Calculated properties

| compound | system | theory | remark | ΔE_seg for the lowest-energy segregation site, bulk Ru interstitial reference (negative = attractive) [eV] |
|---|---|---|---|---|
| N at the (10-12)[1-210] symmetric tilt grain boundary in hcp Ru | one solute atom per 0.69 nm² | DFT (PBEsol) | the same calculation in r2SCAN missed its lab check | -1.06 |